When Ba4Nb2O9 (P63/m) is calculated with GW (G0W0@HSE06), the calculated widest band gap in the vicinity of the Fermi level is 5.788 eV and the calculated E_LUMO − E_HOMO is 5.788 eV.